According to DFT (r2SCAN), Pd2Pt5In [Pbam, #55] has a mean Bader basin volume (Pd) of 14.4 Å³, a mean Bader basin volume (Pt) of 16.6 Å³ and a mean Bader basin volume (In) of 13.0 Å³.
According to DFT (r2SCAN), Ba2ZnRhO6 [Fm-3m, #225] has a shear modulus of 64.4 GPa, a Young's modulus of 167 GPa, a Poisson ratio of 0.30, a density of 6.81 g/cm³, a hydrostatic bulk modulus of 137 GPa and a universal anisotropy index of 0.46.
According to DFT (r2SCAN), the 237Np Mössbauer spectrum of NpNiAsN [P4/nmm, #129] has an isomer shift against NpAl2 (Np) of -7 mm/s.
At the DFT (r2SCAN) level, Tb5DyN6 [C2/m] shows an electron density of states mass of 0.52 m_e, an effective density of conduction states at 300 K of 9.5e+18 per cm³, a distance to the next conduction band of 1.43 eV, a hole mass of 0.49 m_e, a hole density of states mass of 1.2 m_e and an effective density of valence states at 300 K of 3.2e+19 per cm³.
According to DFT (r2SCAN), Ba4Ni [Pm-3m] has a shear modulus of 8.0 GPa, a Young's modulus of 20.0 GPa, a Poisson ratio of 0.25, a density of 3.98 g/cm³, a hydrostatic bulk modulus of 13.1 GPa and a universal anisotropy index of 0.10.
At the DFT (r2SCAN) level, KNa3Ag2As2 [Pm, #6] shows a nearest neighbours (Ag–As) of 2.54 Å, a nearest neighbours (Na–As) of 3.01 Å, a nearest neighbours (Na–Na) of 3.18 Å and a nearest neighbours (K–As) of 3.21 Å.
According to DFT (r2SCAN), pyrochlore Gd2Sn2O7 has a Curie Weiss temperature of -15 K. In experiments on it, the Curie-Weiss temperature is -10 K (pyrochlore, magnetic susceptibility).
At the DFT (r2SCAN) level, Fe2Ir [C2/m, #12] shows a nearest neighbours (Fe–Fe) of 2.50 Å and a nearest neighbours (Fe–Ir) of 2.56 Å.
According to DFT (r2SCAN), Tl2Zn3TcF12 [R-3m, #166] has an electrons per atom (filled shells, Tc 4d) of 4.5, a band centre from the valence band top (filled shells, Tc 4d) of -3.19 eV, an electrons per atom (filled shells, F 2p) of 5.7 and a band centre from the valence band top (filled shells, F 2p) of -3.65 eV.
At the DFT (r2SCAN) level, Zr3S [Cmcm, #63] shows a mean Bader basin volume (Zr) of 19.3 Å³ and a mean Bader basin volume (S) of 20.4 Å³.
At the r2SCAN+rVV10 level, Zn3Sb2(NH3)12S8·2NH3 [P-1, #2] shows a volume of 10.9 Å³ per atom.
According to DFT (r2SCAN), Cs4Nb3Si4O17 [C2/m] has an electrons per atom (filled shells, O 2p) of 5.1 and a band centre from the valence band top (filled shells, O 2p) of -5.90 eV.